First-principles data

Hf7TiC2N2 (Pmm2) / HSE12s / density of electronic states g(E) within roughly 0.4 eV on either side of the Fermi level 0.369 states/eV per atom
Cu3SbTe4 (No. 42), ordered, space group I-42m / DFT-PBEsol / density of electronic states g(E) within roughly 0.4 eV on either side of the Fermi level 0.401 states/eV per atom
MgNi2O5 (Cmcm), spins ferromagnetic / vdW-DF / density of electronic states g(E) within roughly 0.4 eV on either side of the Fermi level 0.480 states/eV per atom / degree of spin polarisation around E_F -24.71 % / maximum local spin moment 0.971 Bohr magnetons
InPt2Zr (No. 221) / DFT-HSE06 / density of electronic states g(E) within roughly 0.4 eV on either side of the Fermi level 0.326 states/eV per atom
Bi2S4Sb (No. 74), +2% uniaxial deformation along [100], cell otherwise fixed / DFT-r2SCAN / density of electronic states g(E) within roughly 0.4 eV on either side of the Fermi level 0.331 states/eV per atom
C14 Os2Pu, [1-100]–[11-20] shear strain: +2.25% / DFT-PBEsol / density of electronic states g(E) within roughly 0.4 eV on either side of the Fermi level 2.173 states/eV per atom / degree of spin polarisation around E_F 57.22 % / maximum local spin moment 4.509 Bohr magnetons / E(ε) − E(0) 1.213 meV/atom / σ_shear 0.961 GPa
Al3Pu (No. 221) / HSEsol / density of electronic states g(E) within roughly 0.4 eV on either side of the Fermi level 0.548 states/eV per atom / maximum local spin moment 5.053 Bohr magnetons
Ag2AlZn5 (No. 55), +3% equibiaxial strain in (010) / DFT-r2SCAN / density of electronic states g(E) within roughly 0.4 eV on either side of the Fermi level 0.281 states/eV per atom / avg. in-plane stress (+ = tension) 3.751 GPa
C3Ge3PbTa5 (No. 156) / DFT-PBEsol / density of electronic states g(E) within roughly 0.4 eV on either side of the Fermi level 0.581 states/eV per atom
Mn2HgC (R-3m), spins 120° spiral / DFT-PBEsol / density of electronic states g(E) within roughly 0.4 eV on either side of the Fermi level 0.990 states/eV per atom / maximum local spin moment 1.848 Bohr magnetons / relative total energy (ferromagnetic start = 0) 181.9 meV per Mn atom
Co6Al5Ga3 (Pm) / DFT-HSE06 / density of electronic states g(E) within roughly 0.4 eV on either side of the Fermi level 0.453 states/eV per atom
S2TaTe2W (No. 156) / r²SCAN+D3(BJ) (remark: doubtful: the average over energy may be far from the value at the Fermi level itself, and can even change the other way) / density of electronic states g(E) within roughly 0.4 eV on either side of the Fermi level 0.471 states/eV per atom
Ba2P3Pd3 (No. 71) / DFT-PBEsol / density of electronic states g(E) within roughly 0.4 eV on either side of the Fermi level 0.383 states/eV per atom
AlCo6Sn5 (No. 65) / DFT-r2SCAN / density of electronic states g(E) within roughly 0.4 eV on either side of the Fermi level 0.238 states/eV per atom / degree of spin polarisation around E_F 13.07 % / maximum local spin moment 1.023 Bohr magnetons
Mo3Ni4S16W (No. 5) / LAK / density of electronic states g(E) within roughly 0.4 eV on either side of the Fermi level 0.557 states/eV per atom
FeZn6Ga6 (C2/m) / v2-sregTM / density of electronic states g(E) within roughly 0.4 eV on either side of the Fermi level 0.396 states/eV per atom / degree of spin polarisation around E_F -17.70 % / maximum local spin moment 1.414 Bohr magnetons